Simulation summary

We ran LDA on Ga at the Ge position (GaGe) in L12 Ni3Ge (25% Ga) and found that its N(E) within ~0.4 eV of EF is 0.862 states/eV per atom.
When ZrMo3S8 (space group P-6m2) is calculated with rev-vdW-DF2, the N(E) within ~0.4 eV of EF is 0.146 states/eV per atom.
When C at the O position (CO) in inverse spinel Fe3O4 (1 in 16) is calculated with HSE06, the N(E) within ~0.4 eV of EF is 0.110 states/eV per atom, the spin polarisation in the vicinity of the Fermi level is -99.76 %, the total spin magnetic moment of the cell is 52 μ_B and the maximum site-projected spin moment is 4.085 μ_B.
When Bi at the Ca position (BiCa) in CaTi2O4 (space group Cmcm) (1 in 6) is calculated with PBEsol, the N(E) within ~0.4 eV of EF is 0.428 states/eV per atom.
When a neutral Tl monovacancy (VTl) in CaTl3 (space group Pm-3m) (32-atom cell) is calculated with HSE12s (remark: doubtful), the N(E) within ~0.4 eV of EF is 0.526 states/eV per atom.
When a neutral vanadium-on-Se antisite in V5Se2S2 (space group C2/m) (27-atom cell) is calculated with r2SCAN+rVV10+SOC, the N(E) within ~0.4 eV of EF is 0.663 states/eV per atom.
When Au3SnBi3 (space group R-3) is calculated with PBEsol, the N(E) within ~0.4 eV of EF is 0.466 states/eV per atom, the elastic tensor component C11 is 25.03 GPa, the elastic tensor component C12 is 7.92 GPa, the elastic tensor component C13 is 67.43 GPa, the elastic tensor component C33 is 90.62 GPa and the elastic tensor component C44 is 4.77 GPa.
We ran PBEsol on O substituting for N (next to 3 Mo and 3 V) in V3Mo5N8 (space group P-3m1) (1 in 16) and found that its N(E) within ~0.4 eV of EF is 0.481 states/eV per atom.